optB88-vdW//rev-vdW-DF2 gives SiHF2(ads) → SiHF(ads) + F(ads) on the Ru(0001) surface (remark: not checked against measurements; a bond is so stretched that an adsorbate may be little more than its pieces) a Δ_rE for separately adsorbed species of 0.89 eV.

r²SCAN+rVV10 predicts that the reaction [C4H9S]* + TaCl5 → Cl* + [C4H9S]TaCl4 at a full inhibitor layer of butanethiol (bound by BuSH → C4H9S* + ½ H2; 5.9 per nm²) on Mo(110) (clean surface) (1.54 nm² cell) (remark: not checked against measurements; the separated products may be too high) has a net reaction energy with reactants and products at infinite separation of 1.05 eV.